Calculated properties

When beta-FeNaO2 (transition: Néel) is calculated with PBE force theorem, Monte Carlo, the Néel temperature by the force theorem is 1536 K. Measurements on FeNaO2 (Pna21) find a Néel temperature of 723 K (β, weak ferromagnetism sets in at same temperature).
When gamma-HMnO2 is calculated with r2SCAN+rVV10, the largest atomic moment is 3.23 μB, the magnetisation is 0.00 T and the lead of parallel spins over the best other order is -73 meV per magnetic atom.
We ran r2SCAN meta-GGA on monoclinic F6LuU (P2_1/m) (remark: the magnetic order is undecided) and found that its largest atomic moment is 2.53 μB, its magnetisation is 0.34 T and its lead of parallel spins over the best other order is 0.0 meV per magnetic atom.
When cubic HoLiPtSn (F-43m) is calculated with GGA-PBE, the density is 10.67 g/cm³ and the energy above competing phases is -28 meV/atom.